First-principles data

compound  space group  system  measured  functional  remark  electron affinity χ [eV]
Ba₂LaNbO₆  C2/m  (010) face, 6.1 Å thick  -  PBE  -  2.37
Ga2NP  P3m1  (11-20) surface, 5.3 Å film  -  PBEsol  -  4.40
tungsten(IV) oxide  P6₃/mmc  sheet, number of layers: 4  -  rev-vdW-DF2  -  5.27
CuGaSSe  Cc  (010) face, 15.4 Å thick  -  LDA  -  4.43
disodium telluride  Fm3̄m  (110) face, 7.8 Å thick  -  revPBE+D3(BJ)  -  2.48
Li₄PH  I4₁/a  (001) face, 15.1 Å thick  -  WC  -  2.08
AgCuCl2  P3m1  (11-20) surface, 7.9 Å film  -  PBEsol  -  4.20
MgZnO2  Pmn21  (100) surface, 4.9 Å film  -  PW91  -  3.17
Na2H6SnO6  R-3  sheet, 2 layers  -  PBE+D3(BJ)  -  2.10
BaSnS2  P21/c  (010) surface, 12.0 Å film  -  PBE+D3  -  1.81
Mg₂SiSe₆S  R3  sheet, 1 ML  -  PBE+D3(BJ)  doubtful  4.88
GaInAlN₃  C2/m  (100) face, 7.5 Å thick  -  PBEsol  -  6.25
Mo₂S₃Se  Pm  sheet, number of layers: 2  -  HSE06@PBE  doubtful  3.78
4H-carborundum  P6₃mc  (101̄0) face, 10.7 Å layer with hydrogen surface passivation  -  PBE  -  2.42
aluminium hydride  R3̄c  (112̄0) face, 11.2 Å thick  -  AM05  -  4.87
ferroelectric lithium metatantalate  -  (112̄0) face, 5.1 Å thick  -  PBEsol  -  2.45
lithium metagermanate  Cmc2₁  (100) face, 4.8 Å thick  -  RPBE  -  2.13
Cd₄ZnS₂Se₃  Imm2  (100) face, 6.2 Å thick  -  optB88-vdW  -  4.12
BaCaF₄  R3̄m  (112̄0) face, 6.2 Å thick  -  PBE0@PBE  -  0.49
aluminium nitride  -  (001) film, around 8 angstroms thick, outermost aluminum swapped out for scandium  -  r2SCAN  -  1.65
BaCP₂  R3̄m  (101̄0) face, 7.5 Å thick  -  PBE  -  3.06
strontium carbonate  Pnma  (110) face, 8.4 Å thick  -  PBEsol+D3(BJ)  -  1.54
ferroelectric orthorhombic hafnium dioxide  -  (100) face, 10.4 Å thick  HfO2 (phase not stated): electron affinity = 2.7 eV  HSE06@PBE  -  2.52
LiSi2N3  Cmc21  (110) surface, 4.6 Å film  -  PBEsol  -  2.00